First-principles data

compound, symmetry, system, theory, remark, result
Fe13Ge3, No. 221, +3% uniaxial strain along [111], PET-OMat-S (machine-learned potential), -, total energy per atom referenced to zero strain 7.585 meV/atom; uniaxial stress σ (positive in tension) 6.518 GPa
RuCoSi, P4/nmm, +3% biaxial strain in the (001) plane, PBEsol, doubtful, total energy per atom referenced to zero strain 22.10 meV/atom
AlGa4As2Sb3, No. 44, +1% biaxial strain in the (100) plane, PBEsol, -, total energy per atom referenced to zero strain 1.801 meV/atom; mean in-plane stress (negative in compression) 1.183 GPa
La2Ba2O5, No. 14, +1.5% biaxial strain in the (001) plane, r2SCAN, -, total energy per atom referenced to zero strain 2.947 meV/atom; mean in-plane stress (negative in compression) 1.862 GPa
2H-MoTe2, P63/mmc, +6.75% shear strain between [1-100] and [0001], vdW-DF2, -, total energy per atom referenced to zero strain 1.957 meV/atom; shear stress τ 0.232 GPa
Sn2Ag3Ni3, No. 99, -2.4% biaxial strain in the (001) plane, PBEsol, doubtful, total energy per atom referenced to zero strain 3.714 meV/atom
CrNa2O4, No. 148, -1% biaxial strain in the (0001) plane, LDA, -, total energy per atom referenced to zero strain 0.789 meV/atom; mean in-plane stress (negative in compression) -0.899 GPa
Zn5MgSe2Te4, No. 156, -2.4% biaxial strain in the (0001) plane, PET-OMat-S (machine-learned potential), -, total energy per atom referenced to zero strain 9.355 meV/atom; mean in-plane stress (negative in compression) -2.294 GPa